A statistically disordered mixed crystal of Zn0.625Cd0.375GeAs2 in I-42d was studied in r2SCAN+rVV10, where its mean nearest-neighbour Cd–As distance equals 2.60 Å and its mean nearest-neighbour Zn–As distance equals 2.46 Å.
Within DFT (r2SCAN), monoclinic MgAg2F8(010) surface in P21/c (top layer F, then half a layer of F, AgF, half a layer of F and Mg) is found to have a shift of the outer F atoms toward the vacuum, relative to the slab midplane of -0.07 Å.
Within DFT (r2SCAN), NaCl-type terbium mononitride(210) surface (top layer TbN, then TbN, from the bulk band edges) (remark: 4f levels left out) is found to have an electron affinity of 3.01 eV.
Within DFT (r2SCAN), Na on Sn's site next to Y on Sn's site in alpha-SnO in P4/nmm is found to have an association energy (positive means attraction) for (Na_Sn-Y_Sn) (q = 0) from Na_Sn (q = -1) + Y_Sn (q = +1) of 0.23 eV.
Within r2SCAN+rVV10, Cd3SnBr8 in R-3m is found to have an E above hull of 26 meV per atom, an E_coh per atom of 2.58 eV/atom, a density of 5.03 g/cc and an energy of formation including the spin-orbit interaction of -0.962 eV/atom.
Within DFT (r2SCAN), tetragonal Al8Mn4Pr(110) surface in I4/mmm (top layer half a layer of PrMn2, then 2 Al) is found to have a mean in-plane tensile surface stress of 0.7 N/m.
Within DFT (r2SCAN), orthorhombic Al3Zn5(110) surface in Cmmm (top layer 2 Zn, then ZnAl and, on the other side, top layer ZnAl, then ZnAl and ZnAl) is found to have a surface energy averaged over both terminations of 0.85 J m⁻² and an average isotropic surface stress (positive = tensile) of 1.5 N/m.
Ag2Cu2F7 in Fd-3m was studied in DFT (r2SCAN), where its on-site magnetic moment m_Ag equals 0.14 μ_B and its on-site magnetic moment m_Cu equals 0.95 μ_B.